Computed values

Crystal & System & Functional & Remark & Reaction energy (to the separated products) [eV] & Reaction energy (to the adsorbed products, before desorption) [eV] & Desorption energy of the gaseous product [eV] \\
\hline
otherwise clean Ge(001)-2×1, with its top layer of Si & reaction H* + H* → H2(g) (recombinative desorption) at the two atoms of one dimer (Si-H and Si-H), 2.56 nm² cell & HSE06-D3(BJ)//r2SCAN+rVV10 & not checked against measurements & 2.05 & 1.97 & 0.08 \\